Relaxed structures from a DFT study of the reaction PH2C(CH3)3(g) → PH2* + C(CH3)3* (dissociative adsorption) at two neighbouring rebonded atoms at a step's foot (bare Si and bare Si) on otherwise H-covered Si(001)-2×1 with rebonded SB steps

They can include metastable forms and reference structures, such as a clean host or a free molecule. Learned potentials proposed many of the starting structures, and made any amorphous part.

A slab (C4H101PSi204), relaxed in r2SCAN+rVV10 with the first 128 atoms held:
310
Lattice="15.3748 0 0 0 30.7495 0 0 0 25" pbc="T T F"
H 1.922 0.789 6
H 5.766 0.789 6
H 9.609 0.789 6
H 13.453 0.789 6
H 1.922 3.055 6
H 5.766 3.055 6
H 9.609 3.055 6
H 13.453 3.055 6
H 1.922 4.633 6
H 5.766 4.633 6
H 9.609 4.633 6
H 13.453 4.633 6
H 1.922 6.899 6
H 5.766 6.899 6
H 9.609 6.899 6
H 13.453 6.899 6
H 1.922 8.476 6
H 5.766 8.476 6
H 9.609 8.476 6
H 13.453 8.476 6
H 1.922 10.742 6
H 5.766 10.742 6
H 9.609 10.742 6
H 13.453 10.742 6
H 1.922 12.32 6
H 5.766 12.32 6
H 9.609 12.32 6
H 13.453 12.32 6
H 1.922 14.586 6
H 5.766 14.586 6
H 9.609 14.586 6
H 13.453 14.586 6
H 1.922 16.164 6
H 5.766 16.164 6
H 9.609 16.164 6
H 13.453 16.164 6
H 1.922 18.43 6
H 5.766 18.43 6
H 9.609 18.43 6
H 13.453 18.43 6
H 1.922 20.007 6
H 5.766 20.007 6
H 9.609 20.007 6
H 13.453 20.007 6
H 1.922 22.273 6
H 5.766 22.273 6
H 9.609 22.273 6
H 13.453 22.273 6
H 1.922 23.851 6
H 5.766 23.851 6
H 9.609 23.851 6
H 13.453 23.851 6
H 1.922 26.117 6
H 5.766 26.117 6
H 9.609 26.117 6
H 13.453 26.117 6
H 1.922 27.695 6
H 5.766 27.695 6
H 9.609 27.695 6
H 13.453 27.695 6
H 1.922 29.961 6
H 5.766 29.961 6
H 9.609 29.961 6
H 13.453 29.961 6
Si 1.922 1.922 6.968
Si 5.766 1.922 6.968
Si 9.609 1.922 6.968
Si 13.453 1.922 6.968
Si 1.922 5.766 6.968
Si 5.766 5.766 6.968
Si 9.609 5.766 6.968
Si 13.453 5.766 6.968
Si 1.922 9.609 6.968
Si 5.766 9.609 6.968
Si 9.609 9.609 6.968
Si 13.453 9.609 6.968
Si 1.922 13.453 6.968
Si 5.766 13.453 6.968
Si 9.609 13.453 6.968
Si 13.453 13.453 6.968
Si 1.922 17.297 6.968
Si 5.766 17.297 6.968
Si 9.609 17.297 6.968
Si 13.453 17.297 6.968
Si 1.922 21.14 6.968
Si 5.766 21.14 6.968
Si 9.609 21.14 6.968
Si 13.453 21.14 6.968
Si 1.922 24.984 6.968
Si 5.766 24.984 6.968
Si 9.609 24.984 6.968
Si 13.453 24.984 6.968
Si 1.922 28.828 6.968
Si 5.766 28.828 6.968
Si 9.609 28.828 6.968
Si 13.453 28.828 6.968
Si 0 1.922 8.327
Si 3.844 1.922 8.327
Si 7.687 1.922 8.327
Si 11.531 1.922 8.327
Si 0 5.766 8.327
Si 3.844 5.766 8.327
Si 7.687 5.766 8.327
Si 11.531 5.766 8.327
Si 0 9.609 8.327
Si 3.844 9.609 8.327
Si 7.687 9.609 8.327
Si 11.531 9.609 8.327
Si 0 13.453 8.327
Si 3.844 13.453 8.327
Si 7.687 13.453 8.327
Si 11.531 13.453 8.327
Si 0 17.297 8.327
Si 3.844 17.297 8.327
Si 7.687 17.297 8.327
Si 11.531 17.297 8.327
Si 0 21.14 8.327
Si 3.844 21.14 8.327
Si 7.687 21.14 8.327
Si 11.531 21.14 8.327
Si 0 24.984 8.327
Si 3.844 24.984 8.327
Si 7.687 24.984 8.327
Si 11.531 24.984 8.327
Si 0 28.828 8.327
Si 3.844 28.828 8.327
Si 7.687 28.828 8.327
Si 11.531 28.828 8.327
Si 0.004 3.844 9.629
Si 3.846 3.844 9.63
Si 7.686 3.844 9.628
Si 11.53 3.844 9.63
Si 3.875 11.526 9.622
Si 7.655 11.528 9.613
Si 11.539 11.526 9.618
Si 15.364 11.525 9.615
Si 3.863 26.911 9.615
Si 7.668 26.91 9.615
Si 11.551 26.91 9.616
Si 15.356 26.91 9.616
Si 3.873 15.379 9.67
Si 7.657 15.381 9.666
Si 11.552 15.38 9.668
Si 15.356 15.381 9.667
Si 3.877 19.218 9.71
Si 7.654 19.219 9.71
Si 11.563 19.218 9.711
Si 15.343 19.218 9.711
Si 3.869 23.056 9.668
Si 7.662 23.056 9.668
Si 11.556 23.056 9.669
Si 15.35 23.056 9.669
Si 0.004 7.717 9.794
Si 3.857 7.721 9.801
Si 7.679 7.717 9.799
Si 11.522 7.72 9.796
Si 0.001 30.718 9.792
Si 3.846 30.719 9.794
Si 7.683 30.718 9.792
Si 11.533 30.718 9.793
Si 1.924 3.844 10.945
Si 5.767 3.848 10.947
Si 9.607 3.843 10.943
Si 13.456 3.837 10.939
Si 1.929 11.495 10.87
Si 9.592 11.495 10.867
Si 13.454 11.584 10.947
Si 9.602 15.382 10.948
Si 1.922 26.939 10.869
Si 9.609 26.938 10.869
Si 5.771 11.564 10.979
Si 1.926 15.378 10.953
Si 1.923 19.217 11.006
Si 9.608 19.219 11.005
Si 1.922 23.055 10.953
Si 9.609 23.056 10.952
Si 5.766 26.857 10.958
Si 13.453 26.855 10.957
Si 5.768 15.414 11.081
Si 13.456 15.436 11.062
Si 5.766 23.008 11.072
Si 13.453 23.008 11.073
Si 1.926 7.76 11.234
Si 9.602 7.775 11.243
Si 13.45 7.763 11.234
Si 5.765 19.216 11.173
Si 13.453 19.219 11.173
Si 1.923 30.678 11.234
Si 5.766 30.66 11.245
Si 9.606 30.674 11.229
Si 13.456 30.652 11.239
Si 5.771 7.808 11.267
Si 1.935 13.391 12.164
Si 9.563 13.395 12.152
Si 1.922 25.042 12.161
Si 9.609 25.042 12.161
Si 13.473 13.477 12.323
Si 1.925 17.267 12.303
Si 9.604 17.269 12.301
Si 1.923 21.167 12.303
Si 9.609 21.168 12.303
Si 5.766 24.966 12.337
Si 13.453 24.965 12.338
Si 1.925 2.009 12.429
Si 5.766 2.005 12.425
Si 9.602 2.001 12.419
Si 13.46 1.993 12.417
Si 1.926 5.68 12.429
Si 5.768 5.696 12.421
Si 9.605 5.682 12.427
Si 13.456 5.675 12.426
Si 5.789 13.458 12.352
Si 1.941 9.849 12.529
Si 9.447 9.866 12.54
Si 13.484 9.866 12.546
Si 1.922 28.588 12.525
Si 9.609 28.587 12.525
Si 5.859 9.898 12.61
Si 5.768 17.269 12.552
Si 13.455 17.272 12.556
Si 5.766 21.163 12.554
Si 13.453 21.164 12.556
Si 5.766 28.558 12.559
Si 13.454 28.555 12.559
Si 11.462 10.686 13.525
Si 11.461 13.194 13.506
Si 0 2.633 13.641
Si 3.848 2.64 13.642
Si 7.686 2.637 13.641
Si 11.533 2.609 13.622
Si 0.002 5.045 13.64
Si 7.684 5.049 13.64
Si 11.532 5.011 13.619
Si 3.852 5.051 13.64
Si 0.071 13.141 13.567
Si 3.796 13.121 13.567
Si 7.751 13.059 13.607
Si 0.063 25.302 13.567
Si 3.782 25.303 13.567
Si 7.75 25.303 13.567
Si 11.469 25.302 13.567
Si 0.04 10.645 13.737
Si 3.856 10.617 13.731
Si 0.024 27.801 13.736
Si 3.821 27.802 13.736
Si 7.711 27.801 13.736
Si 11.508 27.802 13.735
Si 0.118 17.182 13.802
Si 3.732 17.178 13.802
Si 7.801 17.177 13.804
Si 11.413 17.187 13.797
Si 0.116 21.256 13.803
Si 3.73 21.255 13.803
Si 7.802 21.256 13.803
Si 11.415 21.257 13.803
Si 7.701 10.51 14.098
H 10.254 7.739 14.904
Si 8.374 15.048 14.876
Si 0.722 15.073 14.901
Si 3.142 15.06 14.895
Si 10.794 15.081 14.893
Si 0.713 23.369 14.9
Si 3.133 23.368 14.899
Si 8.399 23.369 14.899
Si 10.818 23.369 14.9
H 3.846 2.114 15.04
H 7.69 2.108 15.039
H 11.533 2.098 15.026
H 15.371 2.109 15.04
H 11.547 5.482 15.034
H 3.846 5.575 15.039
H 7.69 5.573 15.041
H 15.367 5.573 15.04
Si 0.718 19.219 14.98
Si 3.132 19.216 14.978
Si 8.399 19.217 14.978
Si 10.813 19.221 14.98
H 0.028 10.148 15.149
H 3.798 10.141 15.147
H 0.038 28.293 15.146
H 3.805 28.294 15.145
H 7.728 28.293 15.146
H 11.493 28.295 15.144
H 12.799 7.87 15.172
P 11.343 10.35 15.772
C 10.136 7.905 15.978
H 9.188 8.424 16.136
C 12.653 8.003 16.247
H 10.193 11.012 16.245
H 11.304 15.049 16.299
H 0.233 15.069 16.314
H 3.617 15.071 16.312
H 7.923 15.081 16.303
H 0.229 23.369 16.313
H 3.617 23.369 16.313
H 7.916 23.37 16.313
H 11.302 23.37 16.314
H 12.38 11.044 16.429
H 0.224 19.218 16.39
H 3.623 19.218 16.389
H 7.909 19.221 16.39
H 11.309 19.218 16.389
H 10.085 6.927 16.461
H 13.499 8.568 16.644
C 11.318 8.682 16.561
H 12.663 7.011 16.705
C 11.145 8.878 18.069
H 10.203 9.378 18.302
H 11.965 9.453 18.502
H 11.132 7.897 18.551

A slab (C4H101PSi204), relaxed in r2SCAN+rVV10 with the first 128 atoms held:
310
Lattice="15.3748 0 0 0 30.7495 0 0 0 25" pbc="T T F"
H 1.922 0.789 6
H 5.766 0.789 6
H 9.609 0.789 6
H 13.453 0.789 6
H 1.922 3.055 6
H 5.766 3.055 6
H 9.609 3.055 6
H 13.453 3.055 6
H 1.922 4.633 6
H 5.766 4.633 6
H 9.609 4.633 6
H 13.453 4.633 6
H 1.922 6.899 6
H 5.766 6.899 6
H 9.609 6.899 6
H 13.453 6.899 6
H 1.922 8.476 6
H 5.766 8.476 6
H 9.609 8.476 6
H 13.453 8.476 6
H 1.922 10.742 6
H 5.766 10.742 6
H 9.609 10.742 6
H 13.453 10.742 6
H 1.922 12.32 6
H 5.766 12.32 6
H 9.609 12.32 6
H 13.453 12.32 6
H 1.922 14.586 6
H 5.766 14.586 6
H 9.609 14.586 6
H 13.453 14.586 6
H 1.922 16.164 6
H 5.766 16.164 6
H 9.609 16.164 6
H 13.453 16.164 6
H 1.922 18.43 6
H 5.766 18.43 6
H 9.609 18.43 6
H 13.453 18.43 6
H 1.922 20.007 6
H 5.766 20.007 6
H 9.609 20.007 6
H 13.453 20.007 6
H 1.922 22.273 6
H 5.766 22.273 6
H 9.609 22.273 6
H 13.453 22.273 6
H 1.922 23.851 6
H 5.766 23.851 6
H 9.609 23.851 6
H 13.453 23.851 6
H 1.922 26.117 6
H 5.766 26.117 6
H 9.609 26.117 6
H 13.453 26.117 6
H 1.922 27.695 6
H 5.766 27.695 6
H 9.609 27.695 6
H 13.453 27.695 6
H 1.922 29.961 6
H 5.766 29.961 6
H 9.609 29.961 6
H 13.453 29.961 6
Si 1.922 1.922 6.968
Si 5.766 1.922 6.968
Si 9.609 1.922 6.968
Si 13.453 1.922 6.968
Si 1.922 5.766 6.968
Si 5.766 5.766 6.968
Si 9.609 5.766 6.968
Si 13.453 5.766 6.968
Si 1.922 9.609 6.968
Si 5.766 9.609 6.968
Si 9.609 9.609 6.968
Si 13.453 9.609 6.968
Si 1.922 13.453 6.968
Si 5.766 13.453 6.968
Si 9.609 13.453 6.968
Si 13.453 13.453 6.968
Si 1.922 17.297 6.968
Si 5.766 17.297 6.968
Si 9.609 17.297 6.968
Si 13.453 17.297 6.968
Si 1.922 21.14 6.968
Si 5.766 21.14 6.968
Si 9.609 21.14 6.968
Si 13.453 21.14 6.968
Si 1.922 24.984 6.968
Si 5.766 24.984 6.968
Si 9.609 24.984 6.968
Si 13.453 24.984 6.968
Si 1.922 28.828 6.968
Si 5.766 28.828 6.968
Si 9.609 28.828 6.968
Si 13.453 28.828 6.968
Si 0 1.922 8.327
Si 3.844 1.922 8.327
Si 7.687 1.922 8.327
Si 11.531 1.922 8.327
Si 0 5.766 8.327
Si 3.844 5.766 8.327
Si 7.687 5.766 8.327
Si 11.531 5.766 8.327
Si 0 9.609 8.327
Si 3.844 9.609 8.327
Si 7.687 9.609 8.327
Si 11.531 9.609 8.327
Si 0 13.453 8.327
Si 3.844 13.453 8.327
Si 7.687 13.453 8.327
Si 11.531 13.453 8.327
Si 0 17.297 8.327
Si 3.844 17.297 8.327
Si 7.687 17.297 8.327
Si 11.531 17.297 8.327
Si 0 21.14 8.327
Si 3.844 21.14 8.327
Si 7.687 21.14 8.327
Si 11.531 21.14 8.327
Si 0 24.984 8.327
Si 3.844 24.984 8.327
Si 7.687 24.984 8.327
Si 11.531 24.984 8.327
Si 0 28.828 8.327
Si 3.844 28.828 8.327
Si 7.687 28.828 8.327
Si 11.531 28.828 8.327
Si -0.001 3.844 9.63
Si 3.842 3.844 9.63
Si 7.689 3.844 9.63
Si 11.532 3.844 9.629
Si 3.86 11.524 9.619
Si 7.675 11.527 9.616
Si 11.566 11.53 9.61
Si 15.339 11.528 9.616
Si 3.863 26.91 9.616
Si 7.668 26.91 9.616
Si 11.551 26.91 9.615
Si 15.355 26.91 9.615
Si 3.866 15.379 9.67
Si 7.666 15.379 9.669
Si 11.558 15.379 9.67
Si 15.344 15.379 9.669
Si 3.876 19.218 9.711
Si 7.656 19.218 9.711
Si 11.564 19.218 9.71
Si 15.342 19.218 9.71
Si 3.869 23.056 9.669
Si 7.663 23.056 9.669
Si 11.556 23.056 9.668
Si 15.35 23.056 9.668
Si 3.838 7.717 9.791
Si 7.695 7.72 9.794
Si 11.541 7.716 9.794
Si 15.36 7.719 9.797
Si 3.846 30.719 9.795
Si 7.686 30.719 9.795
Si 11.533 30.719 9.794
Si 15.372 30.719 9.795
Si 1.921 3.844 10.945
Si 5.766 3.84 10.943
Si 9.611 3.847 10.945
Si 13.452 3.848 10.947
Si 1.91 11.5 10.857
Si 9.624 11.504 10.851
Si 1.922 26.939 10.869
Si 9.609 26.939 10.869
Si 5.77 11.575 10.962
Si 13.448 11.561 10.977
Si 1.917 15.379 10.951
Si 9.611 15.374 10.955
Si 1.921 19.217 11.006
Si 9.61 19.216 11.007
Si 1.922 23.055 10.953
Si 9.61 23.055 10.953
Si 5.766 26.856 10.958
Si 13.453 26.857 10.958
Si 5.768 15.425 11.07
Si 13.45 15.411 11.08
Si 5.766 23.007 11.073
Si 13.453 23.007 11.073
Si 1.914 7.757 11.226
Si 5.765 7.761 11.231
Si 9.618 7.776 11.23
Si 5.766 19.215 11.174
Si 13.453 19.214 11.173
Si 1.921 30.679 11.235
Si 5.766 30.658 11.246
Si 9.609 30.68 11.235
Si 13.453 30.66 11.246
Si 13.448 7.807 11.262
Si 1.905 13.391 12.158
Si 9.644 13.386 12.163
Si 1.922 25.042 12.161
Si 9.61 25.042 12.161
Si 5.758 13.466 12.341
Si 1.919 17.266 12.303
Si 9.615 17.264 12.303
Si 1.922 21.166 12.304
Si 9.61 21.165 12.304
Si 5.766 24.965 12.338
Si 13.453 24.965 12.337
Si 1.92 2.01 12.429
Si 5.766 2.003 12.429
Si 9.612 2.012 12.428
Si 13.452 2.005 12.426
Si 1.918 5.681 12.427
Si 5.764 5.68 12.426
Si 9.617 5.69 12.42
Si 13.452 5.697 12.419
Si 13.428 13.455 12.35
Si 1.888 9.849 12.505
Si 9.77 9.871 12.501
Si 1.922 28.587 12.526
Si 9.609 28.588 12.526
Si 5.735 9.851 12.562
Si 13.358 9.894 12.603
Si 5.766 17.267 12.558
Si 13.451 17.266 12.551
Si 5.766 21.161 12.556
Si 13.453 21.161 12.554
Si 5.766 28.556 12.56
Si 13.453 28.557 12.559
Si 7.761 13.164 13.546
Si 3.844 2.638 13.643
Si 7.688 2.64 13.642
Si 11.534 2.642 13.642
Si 15.371 2.641 13.642
Si 3.841 5.05 13.64
Si 7.693 5.053 13.63
Si 11.536 5.054 13.638
Si 15.367 5.052 13.639
Si 7.767 10.653 13.553
Si 11.466 13.046 13.602
Si 0.047 13.118 13.564
Si 3.768 13.14 13.56
Si 0.062 25.302 13.567
Si 3.781 25.302 13.567
Si 7.75 25.301 13.567
Si 11.469 25.302 13.567
Si 3.777 10.645 13.713
Si 15.36 10.613 13.726
Si 0.023 27.801 13.736
Si 3.82 27.8 13.736
Si 7.712 27.8 13.736
Si 11.508 27.801 13.736
Si 0.111 17.176 13.802
Si 3.726 17.178 13.803
Si 7.807 17.18 13.802
Si 11.419 17.169 13.805
Si 0.115 21.254 13.803
Si 3.728 21.254 13.803
Si 7.804 21.253 13.803
Si 11.417 21.252 13.804
Si 11.51 10.497 14.073
Si 10.85 15.035 14.877
Si 0.699 15.056 14.894
Si 3.12 15.067 14.9
Si 8.43 15.074 14.904
Si 0.711 23.367 14.899
Si 3.132 23.367 14.9
Si 8.4 23.367 14.9
Si 10.821 23.367 14.899
H -0.001 2.116 15.04
H 3.844 2.116 15.043
H 7.689 2.125 15.044
H 11.531 2.116 15.04
H -0.001 5.577 15.038
H 3.848 5.58 15.038
H 7.692 5.584 15.031
H 11.528 5.58 15.037
Si 0.712 19.214 14.978
Si 3.127 19.216 14.98
Si 8.407 19.216 14.981
Si 10.822 19.211 14.977
H 0.054 10.135 15.14
H 3.724 10.155 15.123
H 0.04 28.292 15.146
H 3.804 28.292 15.146
H 7.727 28.292 15.146
H 11.492 28.293 15.146
H 8.752 8.535 15.574
H 5.494 8.738 15.551
P 8.187 9.824 15.645
H 5.675 11.298 16.087
H 9.246 10.558 16.211
H 0.224 15.066 16.311
H 3.61 15.059 16.313
H 7.928 15.055 16.313
H 11.306 15.069 16.302
H 0.228 23.368 16.313
H 3.615 23.368 16.313
H 7.916 23.368 16.313
H 11.304 23.368 16.313
H 0.221 19.217 16.389
H 3.62 19.216 16.39
H 7.912 19.216 16.391
H 11.311 19.217 16.389
H 6.449 7.599 16.516
C 5.937 8.564 16.532
C 6.885 9.693 16.946
C 6.162 11.039 17.029
H 5.12 8.501 17.256
H 6.846 11.849 17.296
H 5.389 10.983 17.799
H 8.13 8.424 18.216
C 7.568 9.358 18.274
H 8.245 10.153 18.592
H 6.802 9.239 19.044

A slab (C4H101PSi204), relaxed in r2SCAN+rVV10 with the first 128 atoms held:
310
Lattice="15.3748 0 0 0 30.7495 0 0 0 25" pbc="T T F"
H 1.922 0.789 6
H 5.766 0.789 6
H 9.609 0.789 6
H 13.453 0.789 6
H 1.922 3.055 6
H 5.766 3.055 6
H 9.609 3.055 6
H 13.453 3.055 6
H 1.922 4.633 6
H 5.766 4.633 6
H 9.609 4.633 6
H 13.453 4.633 6
H 1.922 6.899 6
H 5.766 6.899 6
H 9.609 6.899 6
H 13.453 6.899 6
H 1.922 8.476 6
H 5.766 8.476 6
H 9.609 8.476 6
H 13.453 8.476 6
H 1.922 10.742 6
H 5.766 10.742 6
H 9.609 10.742 6
H 13.453 10.742 6
H 1.922 12.32 6
H 5.766 12.32 6
H 9.609 12.32 6
H 13.453 12.32 6
H 1.922 14.586 6
H 5.766 14.586 6
H 9.609 14.586 6
H 13.453 14.586 6
H 1.922 16.164 6
H 5.766 16.164 6
H 9.609 16.164 6
H 13.453 16.164 6
H 1.922 18.43 6
H 5.766 18.43 6
H 9.609 18.43 6
H 13.453 18.43 6
H 1.922 20.007 6
H 5.766 20.007 6
H 9.609 20.007 6
H 13.453 20.007 6
H 1.922 22.273 6
H 5.766 22.273 6
H 9.609 22.273 6
H 13.453 22.273 6
H 1.922 23.851 6
H 5.766 23.851 6
H 9.609 23.851 6
H 13.453 23.851 6
H 1.922 26.117 6
H 5.766 26.117 6
H 9.609 26.117 6
H 13.453 26.117 6
H 1.922 27.695 6
H 5.766 27.695 6
H 9.609 27.695 6
H 13.453 27.695 6
H 1.922 29.961 6
H 5.766 29.961 6
H 9.609 29.961 6
H 13.453 29.961 6
Si 1.922 1.922 6.968
Si 5.766 1.922 6.968
Si 9.609 1.922 6.968
Si 13.453 1.922 6.968
Si 1.922 5.766 6.968
Si 5.766 5.766 6.968
Si 9.609 5.766 6.968
Si 13.453 5.766 6.968
Si 1.922 9.609 6.968
Si 5.766 9.609 6.968
Si 9.609 9.609 6.968
Si 13.453 9.609 6.968
Si 1.922 13.453 6.968
Si 5.766 13.453 6.968
Si 9.609 13.453 6.968
Si 13.453 13.453 6.968
Si 1.922 17.297 6.968
Si 5.766 17.297 6.968
Si 9.609 17.297 6.968
Si 13.453 17.297 6.968
Si 1.922 21.14 6.968
Si 5.766 21.14 6.968
Si 9.609 21.14 6.968
Si 13.453 21.14 6.968
Si 1.922 24.984 6.968
Si 5.766 24.984 6.968
Si 9.609 24.984 6.968
Si 13.453 24.984 6.968
Si 1.922 28.828 6.968
Si 5.766 28.828 6.968
Si 9.609 28.828 6.968
Si 13.453 28.828 6.968
Si 0 1.922 8.327
Si 3.844 1.922 8.327
Si 7.687 1.922 8.327
Si 11.531 1.922 8.327
Si 0 5.766 8.327
Si 3.844 5.766 8.327
Si 7.687 5.766 8.327
Si 11.531 5.766 8.327
Si 0 9.609 8.327
Si 3.844 9.609 8.327
Si 7.687 9.609 8.327
Si 11.531 9.609 8.327
Si 0 13.453 8.327
Si 3.844 13.453 8.327
Si 7.687 13.453 8.327
Si 11.531 13.453 8.327
Si 0 17.297 8.327
Si 3.844 17.297 8.327
Si 7.687 17.297 8.327
Si 11.531 17.297 8.327
Si 0 21.14 8.327
Si 3.844 21.14 8.327
Si 7.687 21.14 8.327
Si 11.531 21.14 8.327
Si 0 24.984 8.327
Si 3.844 24.984 8.327
Si 7.687 24.984 8.327
Si 11.531 24.984 8.327
Si 0 28.828 8.327
Si 3.844 28.828 8.327
Si 7.687 28.828 8.327
Si 11.531 28.828 8.327
Si -0.001 3.844 9.629
Si 3.842 3.844 9.63
Si 7.689 3.844 9.63
Si 11.532 3.844 9.629
Si 3.852 11.526 9.614
Si 7.678 11.528 9.614
Si 11.564 11.528 9.613
Si 15.34 11.526 9.622
Si 3.863 26.91 9.616
Si 7.668 26.911 9.616
Si 11.551 26.911 9.615
Si 15.355 26.91 9.615
Si 3.864 15.38 9.669
Si 7.666 15.379 9.668
Si 11.56 15.38 9.668
Si 15.345 15.378 9.67
Si 3.876 19.218 9.711
Si 7.655 19.218 9.711
Si 11.565 19.218 9.71
Si 15.341 19.218 9.71
Si 3.868 23.056 9.669
Si 7.663 23.056 9.669
Si 11.556 23.056 9.668
Si 15.35 23.056 9.668
Si 3.838 7.717 9.791
Si 7.697 7.719 9.793
Si 11.542 7.717 9.795
Si 15.361 7.721 9.8
Si 3.846 30.719 9.795
Si 7.686 30.719 9.795
Si 11.533 30.719 9.794
Si 15.372 30.719 9.794
Si 1.92 3.844 10.944
Si 5.766 3.841 10.942
Si 9.611 3.847 10.944
Si 13.452 3.848 10.946
Si 1.912 11.494 10.87
Si 9.623 11.494 10.861
Si 5.765 11.586 10.94
Si 1.922 26.939 10.869
Si 9.609 26.94 10.869
Si 13.446 11.558 10.982
Si 1.918 15.375 10.954
Si 9.613 15.376 10.95
Si 1.921 19.216 11.006
Si 9.611 19.217 11.005
Si 1.922 23.055 10.953
Si 9.61 23.055 10.953
Si 5.766 26.857 10.958
Si 13.453 26.857 10.958
Si 5.765 15.431 11.067
Si 13.451 15.409 11.082
Si 5.766 23.008 11.073
Si 13.453 23.007 11.073
Si 1.917 7.759 11.232
Si 5.767 7.764 11.226
Si 9.619 7.775 11.232
Si 5.765 19.218 11.173
Si 13.453 19.213 11.174
Si 1.921 30.679 11.234
Si 5.766 30.659 11.246
Si 9.609 30.68 11.235
Si 13.453 30.66 11.245
Si 13.447 7.808 11.265
Si 1.908 13.388 12.166
Si 9.652 13.387 12.155
Si 1.922 25.042 12.161
Si 9.61 25.043 12.161
Si 5.75 13.469 12.329
Si 1.919 17.265 12.304
Si 9.616 17.266 12.3
Si 1.921 21.166 12.303
Si 9.61 21.166 12.303
Si 5.766 24.966 12.338
Si 13.453 24.965 12.337
Si 1.92 2.01 12.429
Si 5.766 2.004 12.428
Si 9.611 2.012 12.429
Si 13.452 2.005 12.425
Si 1.918 5.68 12.426
Si 5.764 5.682 12.423
Si 9.617 5.689 12.42
Si 13.451 5.696 12.42
Si 13.428 13.453 12.355
Si 1.901 9.846 12.528
Si 5.741 9.867 12.529
Si 9.769 9.861 12.52
Si 1.922 28.587 12.525
Si 9.609 28.588 12.525
Si 13.354 9.893 12.613
Si 5.763 17.271 12.555
Si 13.45 17.264 12.553
Si 5.765 21.163 12.556
Si 13.453 21.161 12.554
Si 5.766 28.557 12.56
Si 13.453 28.558 12.559
Si 7.761 10.663 13.539
Si 7.761 13.176 13.519
Si 3.844 2.638 13.641
Si 7.688 2.642 13.642
Si 11.534 2.642 13.642
Si 15.372 2.641 13.641
Si 3.842 5.049 13.637
Si 7.692 5.055 13.631
Si 11.535 5.054 13.639
Si 15.368 5.052 13.639
Si 11.464 13.045 13.607
Si 0.048 13.117 13.569
Si 3.774 13.134 13.568
Si 0.062 25.302 13.567
Si 3.781 25.302 13.567
Si 7.75 25.303 13.567
Si 11.469 25.302 13.567
Si 3.81 10.636 13.729
Si 15.36 10.611 13.735
Si 0.023 27.801 13.736
Si 3.82 27.801 13.736
Si 7.712 27.801 13.736
Si 11.508 27.801 13.736
Si 0.112 17.175 13.804
Si 3.726 17.18 13.803
Si 7.805 17.188 13.794
Si 11.417 17.17 13.806
Si 0.115 21.254 13.803
Si 3.728 21.255 13.803
Si 7.804 21.256 13.802
Si 11.416 21.253 13.803
Si 11.5 10.497 14.088
Si 10.842 15.036 14.876
Si 0.703 15.056 14.896
Si 3.125 15.067 14.901
Si 8.42 15.082 14.887
Si 0.711 23.368 14.899
Si 3.132 23.368 14.9
Si 8.4 23.369 14.899
Si 10.82 23.368 14.899
H -0.001 2.115 15.039
H 3.845 2.116 15.041
H 7.688 2.125 15.043
H 11.531 2.115 15.04
H -0.001 5.576 15.038
H 3.848 5.578 15.036
H 7.688 5.589 15.03
H 11.528 5.58 15.037
Si 0.712 19.214 14.978
Si 3.127 19.217 14.98
Si 8.406 19.22 14.979
Si 10.82 19.213 14.977
H 3.829 10.132 15.139
H 0.04 28.292 15.146
H 3.804 28.292 15.146
H 7.727 28.292 15.146
H 11.492 28.293 15.146
H 0.048 10.138 15.151
P 7.83 9.804 15.664
H 8.98 9.009 15.844
H 6.785 8.88 15.873
H 6.51 12.409 16.179
H 9.074 12.401 16.229
H 7.906 15.047 16.292
H 0.229 15.068 16.314
H 3.615 15.063 16.314
H 11.287 15.069 16.305
H 0.228 23.368 16.313
H 3.615 23.368 16.313
H 7.916 23.368 16.313
H 11.303 23.368 16.313
H 0.222 19.217 16.39
H 3.621 19.217 16.39
H 7.909 19.215 16.388
H 11.309 19.218 16.389
H 5.598 11.143 17.022
C 7.771 10.909 17.147
C 6.501 11.758 17.057
C 9.024 11.786 17.131
H 9.939 11.192 17.184
H 6.441 12.397 17.941
H 8.994 12.459 17.991
H 6.852 9.393 18.424
C 7.744 10.021 18.394
H 8.626 9.382 18.457
H 7.732 10.661 19.28
